First-principles data

When BaLiMgMoO12P2Tl [No. 147] is calculated with r2SCAN+rVV10, the heat of formation is -2.42 eV per atom. When Ba8Pd8O23 [P-1] is calculated with r²SCAN (remark: the magnetic order is undecided), the highest magnetic moment on any atom is 0.19 μB, the Js is 0.00 T and the energy gain of the FM state over the most stable alternative spin configuration is 0.0 meV per magnetic atom. When Sc3Sn4N2 [P-3m1] (no spin) is calculated with r2SCAN+rVV10, the mean atomic volume is 19.1 Å³ per atom. When a GaO12Ti3Tl9(100) slab [No. 6] is calculated with r²SCAN, the γ_surf is 0.25 J m-2. We ran r²SCAN on GeRb12S24Zn17 [No. 5] and found that its magnetization M is 0.00 μB/atom. When FeGeK2O9Si2 [No. 2] is calculated with r2SCAN+U, the G-modulus is 49 GPa and the Young modulus is 124 GPa. We ran r²SCAN on LaO6PbRhTi [No. 146] and found that its magnetization M is 0.00 μB/atom. When tetragonal BaO2 [I4/mmm] is calculated with TASK, the theoretical offset of the lowest direct gap above the band gap from the TASK meta-GGA is 0.00 eV. We ran r²SCAN on a Cu2Pd5Si(201) slab [No. 55] and found that its γ_surf is 1.49 J m-2. We ran r2SCAN+rVV10 on AlBr2Cl4Ir [No. 15] and found that its theoretical bandgap energy is 2.41 eV. When Bi2S3 [P21/c] is calculated with r2SCAN+rVV10, the magnetization M is 0.00 μB/atom. We ran r²SCAN on As3Ba4F4Mg4Sb [No. 99] and found that its mean atomic volume is 24.0 Å³ per atom. We ran HSE on O2Sn [No. 14] and found that its magnetization M is 0.00 μB/atom. When Li2Se2Zn [No. 25] is calculated with r2SCAN+rVV10, the crystallographic density Dx is 4.04 g cm⁻³, the energy above the lowest-energy combination of other phases is 37 meV/atom and the crystal binding energy relative to isolated atoms is 3.21 eV per atom. We ran r²SCAN on BiAl(BO3)2 [R-3c] and found that its theoretical bandgap energy is 4.69 eV. When Ag4Cd8In4Se15Te [No. 6] is calculated with HSEsol, the theoretical bandgap energy is 1.07 eV. When Ga5Ge3KSe4Si12 [No. 164] is calculated with r2SCAN+rVV10, the heat of formation is -0.27 eV per atom. When Al2SiZr3 [No. 62] is calculated with r²SCAN, the magnetization M is 0.00 μB/atom. We ran r²SCAN on interstitial H in PdBe4Zn [F-43m] (remark: in a cell of 24 atoms) and found that its H–host binding energy for a single guest atom is -1.12 eV and its lattice volume expansion due to a single hydrogen interstitial is 4.6 Å3. When InPd2Ti2 [No. 127] is calculated with GGA-PBEsol, the G-modulus is 41 GPa and the Young modulus is 113 GPa. When SnF2·H2O [Cm] is calculated with r2SCAN+rVV10, the crystallographic density Dx is 3.73 g cm⁻³, the energy above the lowest-energy combination of other phases is 14 meV/atom and the crystal binding energy relative to isolated atoms is 3.87 eV per atom. When FeMn15N20V4 [No. 83] (compare: mixture) is calculated with LDA, the DFT-LDA atomic volume is 8.04 Å³ per atom, the LDA-calculated formation enthalpy ΔHf at 0 K is -0.584 eV per atom and the maximum atomic moment m_max within the LDA is 2.21 μB. We ran DD-r2SCANH with spin-orbit coupling on AlMoO4Zn [No. 160] and found that its theoretical bandgap energy is 3.45 eV. We ran r2SCAN+rVV10 on AuCd4 [I4/m] and found that its mean atomic volume is 19.6 Å³ per atom. We ran G0W0 with spin-orbit coupling on BeMgTe2 [No. 122] and found that its theoretical bandgap energy is 3.27 eV. When the (013) surface of HfTa2C2 [Fddd] is calculated with r²SCAN, the γ_surf is 2.15 J m-2. When an AlCoO3(011) slab [No. 14] (on: cation) is calculated with r²SCAN (remark: with the H2O split), the energy change upon H2O adsorption on a metal or metalloid ion is -1.48 eV and the E_ads(H2O) − E_ads(NH3) on a metal or metalloid ion is 0.37 eV. When Al2O6SrTh [No. 63] is calculated with r²SCAN, the theoretical lowest direct bandgap is 4.79 eV. We ran r2SCAN+rVV10 on Hf2O9RbY3 [No. 11] and found that its crystal binding energy relative to isolated atoms is 7.17 eV per atom. We ran r2SCAN+rVV10 on AlIn2Mg3P3Se3 [No. 31] and found that its mean atomic volume is 24.9 Å³ per atom. When O7P2Sn [No. 2] is calculated with r2SCAN+rVV10, the magnetization M is 0.00 μB/atom. When BGdO5Si [No. 14] is calculated with r²SCAN, the bulk modulus K is 155 GPa.